Within r²SCAN, diffusion of the interstitial C along the Σ5 (310)[001] symmetric tilt grain boundary in CsCl-type RuAl (remark: not checked against measurements) is found to have an E_segr vs the same defect in bulk RuAl (<0 = bound) of -0.81 eV.
Within PBEsol, diffusion of the Ru self-interstitial along the coincidence interface of RuAl(110) with Ti(0001) (coincidence lattice with 10:18 surface cells, θ = 5.3°, ε(Ti) = -2.2%, -4.2%) (remark: the same calculation in r2SCAN missed its lab check; an idealized interface) is found to have an E_segr vs the same defect in bulk RuAl (<0 = bound) of -4.92 eV.
diffusion of the Al vacancy along the coincidence interface of RuAl(110) with Ti-terminated TiN(111) (lattices matched 13:21 by surface cells, in-plane rotation 11.3°, TiN lattice strained to fit by 1.7% and -1.2%) was studied in PBEsol (remark: the same calculation in r2SCAN missed its lab check; an idealized interface; not relaxed in its magnetic state), where its E_segr vs the same defect in bulk RuAl (<0 = bound) equals -1.00 eV.